Simulation summary

DFT (PBEsol) run on monoclinic Cr5S8 (C2/m), neutral V(Cr) (site 3 of 3), 26-atom simulation cell (remark: not the ground state) finished: near-Fermi-level density of states (DOS, window half-width ≈ 0.4 eV) = 0.520 states/eV per atom, spin polarization around the Fermi energy = 38.33 %, total magnetization of the cell = 18.54 μB, largest local magnetic moment (spin contribution) = 2.344 μB
MACE-MPA-0 (machine-learned potential) run on orthorhombic Hf2BC3 (Imm2) finished: E_f = -0.2 eV per atom
HLE17 run on rhombohedral Co3RhTe4Br4 (R3m) finished: electron effective mass = 0.95 mₑ
MS0 run on Sr3Al2Ge4 (C2/m), Hg substituting for Al, 1 in 6 (remark: doubtful: it includes the strain energy of another functional's geometry) finished: substitutional energy = 0.3 eV
MS-B86bl run on trigonal Y2ZrRh3 (P-3m1), (10-10)-oriented surface, d_slab = 12.2 Å finished: near-Fermi-level density of states (DOS, window half-width ≈ 0.2 eV) = 0.584 states/eV per atom
HSE06 hybrid DFT run on Rb3NbSe2Te2 (Fmm2) finished: lattice parameter a = 11.13 Å, b lattice parameter = 13.24 Å, unit-cell edge length c = 8.942 Å, mass density = 3.844 g/cm^3, mean nearest-neighbour (NN) spacing = 2.859 Å, ⟨dNN⟩ for Se = 2.368 Å
HSE06 hybrid DFT run on monoclinic Mg2Cd3Zn3S8 (Pm), Be(Mg) (site 2 of 2), substitution level 1/4 (remark: doubtful: it includes the strain energy of another functional's geometry) finished: substitutional energy = 1.3 eV
r2SCAN+SOC run on tetragonal Mg14InSn (P4/mmm) finished: near-Fermi-level density of states (DOS, window half-width ≈ 0.4 eV) = 0.378 states/eV per atom